{"compound": "FeKOS", "space_group": "No. 63", "method": "HSE06", "calculated Eg (direct) [eV]": 3.03}
{"compound": "Mo3Ta3N4", "space_group": "No. 38", "method": "r2SCAN", "net magnetization [Bohr magnetons per atom]": 0.00}